formula	symmetry	theory	result
HfPd2Zn2	C2/c	r2SCAN	worst-axis ρ_0λ 26.1 ×10⁻¹⁶ Ω m²
TiAu3Zn	C2/m	r2SCAN	worst-axis ρ_0λ 26.3 ×10⁻¹⁶ Ω m²; transport spin polarization P_t -9 %
tetragonal CrMnAl₄	#123	r2SCAN	worst-axis ρ_0λ 103 ×10⁻¹⁶ Ω m²; transport spin polarization P_t 33 %
orthorhombic ScFe₅Ga₇	#44	r2SCAN	worst-axis ρ_0λ 24.6 ×10⁻¹⁶ Ω m²; transport spin polarization P_t 50 %